Computed values

Calculations on the (100) YFeIrSi2 surface [I-4m2] (4.0 Å slab) with r²SCAN yield a near-Fermi-level density of states (DOS, window half-width ≈ 0.2 eV) of 0.616 states/eV per atom, a spin polarization ratio near the Fermi energy of -13.28 % and a max. atomic spin moment ms of 2.848 μ_B.

Calculations on the neutral Va_Ba defect in Ba2MgGa4Al3 [P-4m2] (30-atom host supercell) with SOGGA yield a near-Fermi-level density of states (DOS, window half-width ≈ 0.4 eV) of 0.369 states/eV per atom.

With r²SCAN, we obtain for a (11-20) slab of HfZrBiSb (thickness ≈ 10 Å) a near-Fermi-level density of states (DOS, window half-width ≈ 0.2 eV) of 0.607 states/eV per atom.

Calculations on the H_O defect (4-fold site) in pyrochlore indium disilicate (substitution level 1/28) with SevenNet-l3i5 (machine-learned potential) yield a substitution energy E_sub of 3.94 eV.

With r²SCAN, we obtain for the Sr_Ti defect (12-fold site) in Ti5Se4 [I4/m] (substitution level 1/15) a near-Fermi-level density of states (DOS, window half-width ≈ 0.4 eV) of 0.786 states/eV per atom.

Calculations on the neutral Va_O defect (site 3 of 3) in Ba3Sc2O7 [I4/mmm] (vs. pure elements, 24 atoms/cell) with SCAN+rVV10 (remark: doubtful: it includes the strain energy of another functional's geometry) yield a defect formation enthalpy ΔHf of 0.16 eV.

Calculations on Hf2CuGe [P2_1/m] with GGA-PBEsol yield a cell length a of 5.308 Å, a length of lattice vector b of 3.738 Å, a unit-cell parameter c of 7.434 Å, a ρ of 11.84 g/cm³, a ⟨dNN⟩ of 2.557 Å and a lattice angle β of the conventional cell of 110.3 degrees.

With SevenNet-l3i5 (machine-learned potential), we obtain for the (110) surface of NaBa2RuO6 [Fm-3m] (8.7 Å film) a γ_surf of 0.58 J m⁻².

Calculations on the Cl_O defect (3-fold site) in MgNi4O8 [R-3m] (substitution level 1/16) with HSE (remark: not the ground state; doubtful: it includes the strain energy of another functional's geometry) yield a substitution energy E_sub of 0.73 eV.

With DD-r2SCANH, we obtain for the neutral Va_O defect (site 2 of 4) in sodium manganese silicate (Na2MnSiO4) [Pc] (32-atom host supercell) a calculated largest energy gap near the Fermi level of 4.871 eV, a calculated HOMO-LUMO gap of 4.871 eV, a net magnetic moment of the simulation cell (spin only) of 20 μ_B and a max. atomic spin moment ms of 4.310 μ_B.

With HSE, we obtain for RbDyO2 [R-3m] a max. atomic spin moment ms of 4.919 μ_B.

With LDA+U, we obtain for the (110) K2PuCl6 surface [C2/m] (11.7 Å slab) (remark: doubtful: the cells may differ in a second way, such as a distortion that only some of them made, so their differences needn't come from the stated change) a CBM depth below vacuum of 5.69 eV.

With HSE, we obtain for the Te_Sb defect in indium(III) antimonide (InSb) [P3m1] (substitution level 1/18) (remark: doubtful) a substitution energy E_sub of 0.37 eV.

With LDA, we obtain for the Co_Ir defect (9-fold site) in Ir5Sn7 [I4mm] (substitution level 1/15) (remark: doubtful: it includes the strain energy of another functional's geometry) a substitution energy E_sub of 0.39 eV.

With r2SCAN+D3(BJ), we obtain for Nb2Pt3S6Se4 [P3m1] a cell length a of 3.537 Å and a unit-cell parameter c of 28.04 Å.

With GGA-PBEsol, we obtain for Pt4Ag2Se5S [Cm] a GH of 22.79 GPa, a Young's modulus (Voigt–Reuss–Hill average) of 61.47 GPa, a max. Γ phonon freq. (computed cell) of 338.3 1/cm, a mixing enthalpy with respect to P-3m1 Pt2AgSe3 and P-3m1 Pt2AgS3 of 2.918 meV per atom, a Poisson's ratio (Voigt–Reuss–Hill average) of 0.348 and an isotropic aggregate VP of 3.124 km/s.